Formula & Space group & Case & Method & Remark & Result \\
\hline
zirconium & P63/mmc & B interstitial migration & DFT (r2SCAN) & this method missed its lab check on diffusivities & migration energy Em within the (001) plane excluding ZPE 1.55 eV; ZPE-corrected diffusion barrier in the (001) plane 1.51 eV \\
iridium monosilicide & Pnma & He interstitial migration, path involves Si kick-out, forming He_Si & r2SCAN+rVV10 on rescaled r2SCAN geometries & not checked against measurements; the barrier within one plane is at rougher settings; one hop wasn't confirmed by a DFT saddle, so a barrier may be higher & migration energy Em within the (001) plane excluding ZPE 1.44 eV; Em in the (001) plane (incl. r2SCAN ZPE) 1.40 eV \\
tantalum hemicarbide & P-3m1 & Cl interstitial migration, in its equilibrium configuration Cl kicks out a host C atom and occupies its site & RPBE on rescaled r2SCAN geometries & not checked against measurements; the lowest interstitial has a host atom off its site, which may take a high barrier to reach; in the undisturbed crystal it would dissolve less, bind to vacancies more strongly and perhaps move faster; one hop wasn't confirmed by a DFT saddle, so a barrier may be higher; reaching this path from the most stable site may cost more & migration energy Em within the (001) plane excluding ZPE 2.20 eV; Em in the (001) plane (incl. r2SCAN ZPE) 2.20 eV \\
tantalum mononitride & P-6m2 & P interstitial migration, in its equilibrium configuration P kicks out a host N atom and occupies its site & DFT (r2SCAN) & not checked against measurements; the small cell strains the interstitial, raising its energy; the small cell strains the saddle, raising its energy; a lower path may have been missed & migration energy Em within the (001) plane excluding ZPE 3.90 eV; ZPE-corrected diffusion barrier in the (001) plane 3.87 eV \\